{"compound": "aqueous conversion of [Ta(C6H12NO3)(OH)2] (distorted octahedral, singlet, ligand bound by 3 alcohol O and 1 amine N) to [Ta(C6H12NO3)(OH)2(H2O)] (pentagonal bipyramidal, singlet, ligand bound by 3 alcohol O and 1 amine N)", "system": "balanced by liquid water; ligand, in any protonation state: triethanolamine", "method": "PBE0-D3(BJ)/SMD//B3LYP-D4 with no outer waters", "remark": "not checked against measurements", "standard free energy change ΔG° at 25 °C [kJ mol⁻¹]": 31.2}